- LiP [No. 14], tin on the phosphorus site (4-fold site), substituted fraction x = 1/32: r2SCAN+D3(BJ) total magnetization of the cell 1 μB, maximum spin magnetic moment on a single atom 0.163 μB
- Ti2BiNaO6 [No. 99], neutral titanium vacancy, 40-atom cell, μi = μi(pure element): WC (remark: doubtful: it includes the strain energy of another functional's geometry) formation enthalpy 12.05 eV